{"formula": "reaction RhO(Cp)* → RhO* + (Cp)* on Rh(100)", "xc": "optB88-vdW//rev-vdW-DF2", "remark": "the same calculation in rev-vdW-DF2 missed its lab check; a bond is so stretched that an adsorbate may be little more than its pieces", "activation barrier from the adsorbed reactant [eV]": 0.61}
{"formula": "reaction Al(C2H5)(hfac)* → Al(C2H5)* + hfac* on Al/Cu-terminated η2-CuAl(001) (axes b < c < a)", "case": "hfac: hexafluoroacetylacetonate", "xc": "optB88-vdW//rev-vdW-DF2", "remark": "the same calculation in rev-vdW-DF2 missed its lab check; only an estimate, as no saddle converged; further bonds break past the saddle", "activation barrier from the adsorbed reactant [eV]": 1.72}